Relaxed structures from a DFT study of Cu on Ga's site at the P core of the Lomer edge dislocation in GaP (F-43m)

They can include metastable forms and reference structures, such as a clean host or a free molecule. Learned potentials proposed many of the starting structures, and made any amorphous part.

The defect in the dipole's cell (CuGa279P280), relaxed in r2SCAN:
560
Lattice="19.1433 -19.3605 -1.9294 19.1434 19.3605 1.9258 0 0 15.4207" pbc="T T T"
Ga 19.176 -17.303 -0.003
P 17.375 -15.868 -0.003
P 21.194 -15.923 -0.003
Ga 19.669 -11.774 -0.003
Ga 23.502 -11.805 -0.003
Ga 15.923 -11.67 -0.002
Ga 12.134 -11.579 0.034
P 25.497 -10.453 -0.003
P 21.603 -10.386 -0.003
P 10.206 -10.298 0.012
P 14.064 -10.295 0.01
P 17.834 -10.336 -0.004
Ga 8.294 -6.429 0.004
Ga 12.119 -6.43 0.003
Ga 15.872 -6.323 0.001
Ga 19.597 -6.222 -0.002
Ga 23.457 -6.201 -0.002
Ga 27.382 -6.117 -0.002
Ga 31.32 -6.117 -0.002
P 10.207 -5.173 0.001
P 6.458 -5.037 0.001
P 13.955 -5.037 0
P 17.656 -4.847 -0.001
P 21.471 -4.824 -0.002
P 25.359 -4.759 0
P 33.343 -4.761 0
P 29.351 -4.645 -0.001
Ga 8.995 -1.2 -0.001
Ga 11.417 -1.2 -0.001
Ga 5.327 -0.798 0
Ga 15.084 -0.796 -0.001
Ga 1.471 -0.717 0
Ga 18.942 -0.717 -0.002
Ga 22.833 -0.665 -0.002
Ga 35.87 -0.666 -0.004
Ga 26.797 -0.546 0.003
Ga 31.907 -0.549 0.002
P 18.793 -18.647 1.925
Ga 21.416 -14.556 1.925
Ga 17.615 -14.512 1.925
P 23.42 -13.202 1.925
P 19.569 -13.141 1.925
P 15.889 -12.987 1.925
Ga 10.206 -8.996 1.927
Ga 14.064 -8.99 1.926
Ga 17.833 -9.001 1.926
Ga 21.606 -8.997 1.925
Ga 25.489 -9.02 1.925
Ga 29.351 -9.028 1.925
P 8.276 -7.723 1.927
P 12.138 -7.724 1.926
P 15.946 -7.642 1.926
P 19.695 -7.59 1.925
P 23.536 -7.607 1.925
P 27.419 -7.556 1.925
Ga 10.206 -3.891 1.927
Ga 6.575 -3.727 1.927
Ga 13.837 -3.727 1.926
Ga 17.463 -3.488 1.926
Ga 21.289 -3.448 1.925
Ga 25.233 -3.355 1.927
Ga 33.47 -3.357 1.927
Ga 29.352 -3.205 1.926
P 8.449 -2.439 1.927
P 11.964 -2.439 1.927
P 4.919 -2.136 1.927
P 15.492 -2.134 1.927
P 19.281 -2.067 1.926
P 23.145 -2.026 1.926
P 35.556 -2.027 1.925
P 27.158 -1.904 1.93
P 31.545 -1.905 1.929
Ga 7.863 1.827 1.926
Ga 12.549 1.828 1.927
Ga 3.892 2.008 1.927
Ga 16.522 2.008 1.926
Ga 20.384 2.058 1.925
Ga 24.179 2.126 1.923
Ga 34.529 2.123 1.921
Ga 27.731 2.671 1.933
Ga 30.979 2.665 1.93
P 10.207 2.983 1.927
P 5.996 3.326 1.927
P 14.418 3.325 1.927
P 18.366 3.437 1.927
P 22.187 3.493 1.926
P 25.743 3.792 1.928
P 32.966 3.787 1.924
Ga 8.271 7.418 1.927
Ga 12.143 7.417 1.927
Ga 16.056 7.555 1.927
Ga 19.889 7.587 1.926
Ga 23.634 7.694 1.925
P 10.207 8.886 1.927
P 14.061 8.907 1.927
P 17.955 8.973 1.926
P 21.723 9.025 1.924
P 25.491 9.07 1.935
Ga 23.684 13.039 1.929
Ga 19.959 13.138 1.927
Ga 16.102 13.158 1.928
P 18.086 14.536 1.927
P 21.9 14.513 1.927
P 29.359 4.24 1.965
Ga 27.417 7.786 1.961
Ga 12.134 -11.579 3.817
P 10.206 -10.298 3.842
P 14.064 -10.296 3.841
Ga 8.294 -6.429 3.85
Ga 12.118 -6.43 3.849
Ga 19.176 -17.303 3.854
P 17.375 -15.868 3.853
P 21.194 -15.923 3.853
Ga 19.668 -11.774 3.853
Ga 23.501 -11.805 3.853
Ga 15.923 -11.67 3.853
P 25.497 -10.453 3.853
P 21.602 -10.387 3.853
P 17.834 -10.336 3.855
Ga 15.872 -6.323 3.85
Ga 19.598 -6.222 3.852
Ga 23.457 -6.201 3.852
Ga 27.383 -6.116 3.852
Ga 31.32 -6.116 3.852
P 10.207 -5.173 3.853
P 6.458 -5.037 3.854
P 13.955 -5.037 3.853
P 17.656 -4.847 3.852
P 21.471 -4.824 3.852
P 25.359 -4.759 3.852
P 33.342 -4.76 3.852
P 29.351 -4.644 3.852
Ga 8.994 -1.2 3.854
Ga 11.417 -1.2 3.854
Ga 5.327 -0.797 3.854
Ga 15.084 -0.796 3.854
Ga 1.471 -0.716 3.855
Ga 18.942 -0.716 3.853
Ga 22.835 -0.661 3.853
Ga 35.868 -0.662 3.852
Ga 26.803 -0.53 3.852
Ga 31.901 -0.531 3.852
P 7.429 0.509 3.854
P 12.983 0.509 3.855
P 3.524 0.662 3.855
P 16.889 0.661 3.854
P 20.766 0.713 3.854
P 24.657 0.797 3.853
P 34.048 0.796 3.851
P 28.233 1.354 3.851
P 30.474 1.354 3.852
Ga 10.207 4.451 3.855
Ga 6.161 4.711 3.854
Ga 14.254 4.711 3.855
Ga 18.143 4.804 3.855
Ga 21.945 4.849 3.854
Ga 25.605 5.121 3.852
Ga 33.101 5.11 3.851
Cu 29.349 5.386 3.852
P 8.252 5.97 3.854
P 12.163 5.97 3.854
P 16.138 6.157 3.855
P 19.99 6.219 3.854
P 23.67 6.376 3.854
P 31.266 6.45 3.851
P 27.441 6.461 3.855
Ga 14.069 10.34 3.854
Ga 17.952 10.363 3.854
Ga 21.725 10.361 3.854
Ga 25.491 10.372 3.853
P 23.61 11.72 3.853
P 12.139 11.804 3.855
P 16.022 11.752 3.855
P 19.861 11.77 3.854
Ga 18.269 15.911 3.854
Ga 22.092 15.872 3.854
P 20.275 17.293 3.853
P 29.358 4.242 5.739
Ga 27.415 7.788 5.746
P 18.793 -18.65 5.781
Ga 21.404 -14.555 5.78
Ga 17.591 -14.507 5.78
P 23.413 -13.202 5.78
P 19.553 -13.14 5.781
P 15.847 -12.991 5.783
Ga 10.206 -8.995 5.763
Ga 14.063 -8.992 5.768
Ga 17.834 -8.999 5.781
Ga 21.606 -8.996 5.78
Ga 25.489 -9.02 5.78
Ga 29.351 -9.028 5.78
P 8.276 -7.723 5.775
P 12.139 -7.724 5.773
P 15.945 -7.643 5.773
P 19.696 -7.589 5.781
P 23.536 -7.607 5.78
P 27.419 -7.556 5.78
Ga 10.206 -3.892 5.779
Ga 6.575 -3.728 5.78
Ga 13.837 -3.728 5.779
Ga 17.463 -3.489 5.779
Ga 21.289 -3.449 5.779
Ga 25.233 -3.355 5.777
Ga 33.47 -3.356 5.778
Ga 29.352 -3.205 5.779
P 8.449 -2.44 5.782
P 11.964 -2.44 5.783
P 4.92 -2.136 5.782
P 15.492 -2.135 5.781
P 19.281 -2.068 5.78
P 23.145 -2.026 5.779
P 35.556 -2.027 5.779
P 27.158 -1.904 5.775
P 31.545 -1.905 5.774
Ga 7.863 1.826 5.782
Ga 12.549 1.827 5.783
Ga 3.892 2.008 5.783
Ga 16.522 2.007 5.783
Ga 20.384 2.057 5.783
Ga 24.179 2.126 5.783
Ga 34.528 2.123 5.782
Ga 27.73 2.671 5.768
Ga 30.978 2.666 5.773
P 10.207 2.982 5.782
P 5.996 3.326 5.782
P 14.418 3.325 5.783
P 18.365 3.436 5.783
P 22.187 3.492 5.782
P 25.743 3.792 5.777
P 32.965 3.787 5.778
Ga 8.271 7.418 5.782
Ga 12.143 7.417 5.782
Ga 16.056 7.555 5.782
Ga 19.889 7.587 5.782
Ga 23.634 7.694 5.782
P 10.207 8.886 5.782
P 14.061 8.906 5.782
P 17.955 8.973 5.783
P 21.722 9.025 5.783
P 25.49 9.072 5.773
Ga 23.684 13.039 5.778
Ga 19.959 13.138 5.781
Ga 16.102 13.159 5.782
P 18.086 14.536 5.782
P 21.9 14.513 5.78
Ga 19.173 -17.302 7.708
P 17.37 -15.868 7.708
P 21.19 -15.923 7.708
Ga 19.666 -11.773 7.708
Ga 23.5 -11.805 7.708
Ga 15.918 -11.67 7.709
Ga 12.151 -11.507 7.708
P 25.496 -10.453 7.708
P 21.601 -10.387 7.708
P 10.208 -10.258 7.708
P 14.084 -10.262 7.708
P 17.83 -10.337 7.709
Ga 8.294 -6.431 7.703
Ga 12.119 -6.432 7.702
Ga 15.872 -6.325 7.702
Ga 19.598 -6.221 7.707
Ga 23.457 -6.201 7.706
Ga 27.382 -6.117 7.707
Ga 31.32 -6.117 7.707
P 10.207 -5.175 7.706
P 6.458 -5.038 7.707
P 13.956 -5.039 7.706
P 17.656 -4.848 7.705
P 21.471 -4.823 7.707
P 25.359 -4.759 7.704
P 33.343 -4.761 7.705
P 29.351 -4.644 7.705
Ga 8.995 -1.202 7.71
Ga 11.417 -1.202 7.711
Ga 5.327 -0.799 7.71
Ga 15.083 -0.799 7.71
Ga 1.472 -0.718 7.711
Ga 18.941 -0.719 7.709
Ga 22.832 -0.665 7.708
Ga 35.87 -0.666 7.707
Ga 26.797 -0.545 7.701
Ga 31.907 -0.548 7.702
P 7.429 0.507 7.71
P 12.983 0.507 7.711
P 3.525 0.66 7.711
P 16.888 0.659 7.71
P 20.765 0.71 7.71
P 24.655 0.791 7.708
P 34.048 0.79 7.707
P 28.231 1.336 7.685
P 30.475 1.333 7.688
Ga 10.207 4.451 7.71
Ga 6.156 4.712 7.71
Ga 14.258 4.711 7.71
Ga 18.154 4.805 7.71
Ga 21.968 4.853 7.708
Ga 25.654 5.103 7.708
Ga 33.049 5.101 7.706
Ga 29.35 5.349 7.717
P 8.25 5.97 7.71
P 12.165 5.97 7.71
P 16.145 6.157 7.71
P 20.006 6.219 7.71
P 23.712 6.37 7.71
P 27.42 6.573 7.717
P 31.282 6.571 7.715
Ga 14.069 10.34 7.709
Ga 17.951 10.363 7.71
Ga 21.723 10.362 7.709
Ga 25.491 10.373 7.699
P 23.61 11.721 7.703
P 12.139 11.804 7.709
P 16.022 11.752 7.709
P 19.86 11.771 7.71
Ga 18.269 15.911 7.709
Ga 22.092 15.872 7.707
P 20.275 17.293 7.708
P 18.792 -18.649 9.635
Ga 21.403 -14.555 9.635
Ga 17.588 -14.508 9.635
P 23.412 -13.203 9.635
P 19.55 -13.14 9.635
P 15.842 -12.993 9.636
Ga 10.207 -8.971 9.637
Ga 14.075 -8.971 9.635
Ga 17.835 -8.999 9.636
Ga 21.607 -8.996 9.635
Ga 25.489 -9.02 9.635
Ga 29.351 -9.028 9.635
P 8.272 -7.711 9.638
P 12.144 -7.712 9.636
P 15.955 -7.63 9.636
P 19.697 -7.589 9.635
P 23.537 -7.606 9.635
P 27.419 -7.556 9.635
Ga 10.206 -3.898 9.637
Ga 6.576 -3.732 9.638
Ga 13.835 -3.734 9.637
Ga 17.46 -3.494 9.636
Ga 21.287 -3.45 9.635
Ga 25.23 -3.36 9.632
Ga 33.473 -3.362 9.632
Ga 29.352 -3.211 9.634
P 8.45 -2.444 9.637
P 11.963 -2.444 9.638
P 4.921 -2.139 9.638
P 15.491 -2.139 9.637
P 19.279 -2.071 9.637
P 23.144 -2.028 9.635
P 35.557 -2.029 9.635
P 27.156 -1.911 9.629
P 31.546 -1.913 9.63
Ga 7.862 1.827 9.637
Ga 12.55 1.827 9.638
Ga 3.89 2.008 9.638
Ga 16.523 2.008 9.637
Ga 20.385 2.058 9.636
Ga 24.175 2.123 9.636
Ga 34.528 2.123 9.634
Ga 27.702 2.583 9.631
Ga 31.002 2.583 9.633
P 10.207 2.982 9.637
P 5.994 3.326 9.637
P 14.419 3.325 9.638
P 18.367 3.436 9.637
P 22.188 3.492 9.637
P 25.755 3.777 9.635
P 32.948 3.777 9.634
Ga 8.271 7.418 9.637
Ga 12.144 7.417 9.637
Ga 16.059 7.555 9.637
Ga 19.893 7.587 9.637
Ga 23.641 7.691 9.637
Ga 27.407 7.854 9.636
P 10.207 8.886 9.637
P 14.062 8.906 9.637
P 17.957 8.972 9.637
P 21.728 9.023 9.637
P 25.475 9.1 9.637
Ga 23.684 13.038 9.632
Ga 19.959 13.139 9.637
Ga 16.102 13.158 9.636
P 18.086 14.536 9.636
P 21.9 14.512 9.634
P 29.351 4.127 9.65
Ga 19.173 -17.303 11.563
P 17.37 -15.868 11.563
P 21.19 -15.923 11.562
Ga 19.666 -11.773 11.563
Ga 23.5 -11.805 11.563
Ga 15.918 -11.67 11.563
Ga 12.151 -11.507 11.564
P 25.496 -10.453 11.563
P 21.601 -10.386 11.562
P 10.208 -10.258 11.566
P 14.084 -10.262 11.563
P 17.83 -10.337 11.562
Ga 8.294 -6.431 11.572
Ga 12.118 -6.432 11.571
Ga 15.871 -6.325 11.57
Ga 19.598 -6.222 11.563
Ga 23.457 -6.201 11.562
Ga 27.382 -6.117 11.562
Ga 31.32 -6.118 11.562
P 10.207 -5.175 11.569
P 6.458 -5.039 11.568
P 13.956 -5.039 11.568
P 17.655 -4.849 11.567
P 21.471 -4.824 11.563
P 25.36 -4.758 11.562
P 33.342 -4.76 11.563
P 29.351 -4.645 11.562
Ga 8.995 -1.202 11.564
Ga 11.417 -1.202 11.565
Ga 5.327 -0.799 11.565
Ga 15.084 -0.798 11.565
Ga 1.471 -0.718 11.565
Ga 18.941 -0.718 11.563
Ga 22.832 -0.666 11.563
Ga 35.87 -0.666 11.562
Ga 26.788 -0.567 11.562
Ga 31.916 -0.568 11.562
P 7.429 0.507 11.564
P 12.983 0.507 11.565
P 3.524 0.66 11.565
P 16.889 0.659 11.564
P 20.765 0.711 11.564
P 24.656 0.79 11.563
P 34.046 0.79 11.562
P 28.23 1.303 11.561
P 30.473 1.302 11.562
Ga 10.207 4.451 11.565
Ga 6.155 4.712 11.565
Ga 14.259 4.711 11.565
Ga 18.155 4.805 11.565
Ga 21.97 4.852 11.564
Ga 25.658 5.095 11.563
Ga 33.046 5.095 11.562
Ga 29.351 5.38 11.562
P 8.249 5.97 11.565
P 12.165 5.97 11.565
P 16.146 6.157 11.565
P 20.008 6.219 11.565
P 23.717 6.367 11.564
P 27.414 6.578 11.564
P 31.288 6.578 11.562
Ga 14.069 10.34 11.564
Ga 17.951 10.363 11.564
Ga 21.724 10.362 11.564
Ga 25.482 10.391 11.564
P 23.603 11.731 11.564
P 12.139 11.804 11.564
P 16.022 11.753 11.564
P 19.86 11.77 11.564
Ga 18.27 15.91 11.564
Ga 22.095 15.868 11.564
P 20.277 17.29 11.564
P 18.792 -18.649 13.49
Ga 21.405 -14.555 13.49
Ga 17.591 -14.507 13.491
P 23.413 -13.203 13.49
P 19.553 -13.141 13.49
P 15.847 -12.991 13.489
Ga 10.207 -8.995 13.51
Ga 14.063 -8.992 13.503
Ga 17.834 -9 13.491
Ga 21.607 -8.996 13.49
Ga 25.489 -9.02 13.49
Ga 29.351 -9.028 13.49
P 8.276 -7.723 13.501
P 12.139 -7.724 13.5
P 15.946 -7.643 13.499
P 19.696 -7.589 13.49
P 23.536 -7.606 13.49
P 27.419 -7.556 13.49
Ga 10.207 -3.892 13.496
Ga 6.575 -3.728 13.495
Ga 13.837 -3.729 13.494
Ga 17.462 -3.489 13.492
Ga 21.288 -3.45 13.491
Ga 25.23 -3.36 13.493
Ga 33.473 -3.362 13.493
Ga 29.352 -3.211 13.491
P 8.45 -2.44 13.492
P 11.964 -2.439 13.493
P 4.92 -2.137 13.493
P 15.492 -2.136 13.493
P 19.281 -2.068 13.492
P 23.144 -2.028 13.491
P 35.557 -2.03 13.49
P 27.156 -1.911 13.496
P 31.546 -1.913 13.495
Ga 7.862 1.826 13.492
Ga 12.55 1.827 13.492
Ga 3.89 2.008 13.492
Ga 16.523 2.008 13.491
Ga 20.385 2.058 13.491
Ga 24.175 2.124 13.491
Ga 34.528 2.123 13.49
Ga 27.702 2.583 13.492
Ga 31.002 2.583 13.492
P 10.207 2.982 13.492
P 5.994 3.326 13.492
P 14.419 3.325 13.492
P 18.368 3.437 13.492
P 22.189 3.492 13.492
P 25.755 3.777 13.491
P 32.948 3.777 13.49
P 29.352 4.127 13.474
Ga 8.271 7.418 13.492
Ga 12.144 7.418 13.492
Ga 16.059 7.555 13.492
Ga 19.893 7.587 13.492
Ga 23.641 7.691 13.49
Ga 27.407 7.854 13.492
P 10.207 8.886 13.492
P 14.062 8.906 13.492
P 17.957 8.972 13.492
P 21.728 9.023 13.491
P 25.475 9.099 13.491
Ga 23.684 13.038 13.497
Ga 19.959 13.138 13.492
Ga 16.102 13.158 13.492
P 18.086 14.535 13.492
P 21.9 14.512 13.494
P 7.429 0.508 15.419
P 12.983 0.509 15.42
P 3.524 0.661 15.42
P 16.889 0.661 15.419
P 20.766 0.711 15.418
P 24.656 0.791 15.418
P 34.048 0.79 15.416
P 28.23 1.335 15.438
P 30.474 1.332 15.436
Ga 10.207 4.451 15.42
Ga 6.157 4.712 15.419
Ga 14.258 4.711 15.42
Ga 18.154 4.805 15.42
Ga 21.969 4.853 15.42
Ga 25.655 5.102 15.418
Ga 33.049 5.101 15.418
Ga 29.351 5.348 15.408
P 8.25 5.97 15.42
P 12.165 5.97 15.42
P 16.145 6.157 15.42
P 20.006 6.219 15.419
P 23.712 6.37 15.417
P 27.422 6.572 15.411
P 31.283 6.571 15.408
Ga 14.069 10.34 15.42
Ga 17.951 10.363 15.42
Ga 21.723 10.362 15.419
Ga 25.492 10.372 15.429
P 23.61 11.72 15.425
P 12.139 11.804 15.42
P 16.022 11.753 15.42
P 19.861 11.771 15.419
Ga 18.27 15.909 15.419
Ga 22.093 15.871 15.42
P 20.275 17.292 15.419
